Computed values

- DB_N (back bonds to two Si) near the Si(001)/SiO2 interface (nitrided SiO2), 1.9 Å into the amorphous SiO2 from interface 2, total charge 0, reaction: N-H → bare N + H in a nearby bond: HSE06 + transition-state theory with a kT/h prefactor (remark: one path at one site in one model; not checked against measurements) order of magnitude, log10(k/s⁻¹), of the forward rate with zero-point vibrational energy correction at 125 °C -32.6, order of magnitude, log10(k/s⁻¹), of the forward rate with zero-point vibrational energy correction at 400 °C -13.8, base-10 logarithm of the reverse rate constant (s⁻¹) including zero-point energy at 125 °C 3.9, base-10 logarithm of the reverse rate constant (s⁻¹) including zero-point energy at 400 °C 7.8
- O-vacancy defect near the interface of an amorphous HfO2 film on amorphous In3GaZn2O8, 0.1 Å into the amorphous HfO2 from interface 1, total charge +2, reaction: H in the O vacancy + H on a nearby anion → the vacancy + H2: HSE06 + transition-state theory with a kT/h prefactor (remark: one path at one site in one model; not checked against measurements) order of magnitude, log10(k/s⁻¹), of the forward rate with zero-point vibrational energy correction at 125 °C 7.0, order of magnitude, log10(k/s⁻¹), of the forward rate with zero-point vibrational energy correction at 400 °C 9.6
- •Si≡SiO2 dangling-bond center close to the interface between SiO2 and (110)-oriented Si0.75Ge0.25 biaxially strained to Si, 1.4 Å into the amorphous SiO2 from interface 1, total charge 0, reaction: Si• + HF → Si-F + H: HSE06 + transition-state theory with a kT/h prefactor (remark: one path at one site in one model; not checked against measurements) order of magnitude, log10(k/s⁻¹), of the forward rate with zero-point vibrational energy correction at 125 °C 3.4, order of magnitude, log10(k/s⁻¹), of the forward rate with zero-point vibrational energy correction at 400 °C 7.5, base-10 logarithm of the reverse rate constant (s⁻¹) including zero-point energy at 125 °C -11.1, base-10 logarithm of the reverse rate constant (s⁻¹) including zero-point energy at 400 °C -1.0
- a regular Al-O bond near the interface of orthorhombic Hf0.5Zr0.5O2(100) on amorphous Al2O3, 1.1 Å into the amorphous Al2O3 from interface 1, total charge 0, reaction: Al-O + H2 → Al-H + H-O: HISS + transition-state theory with a kT/h prefactor (remark: one path at one site in one model; not checked against measurements) order of magnitude, log10(k/s⁻¹), of the forward rate with zero-point vibrational energy correction at 125 °C 3.8, order of magnitude, log10(k/s⁻¹), of the forward rate with zero-point vibrational energy correction at 400 °C 7.8, base-10 logarithm of the reverse rate constant (s⁻¹) including zero-point energy at 125 °C 6.1, base-10 logarithm of the reverse rate constant (s⁻¹) including zero-point energy at 400 °C 9.1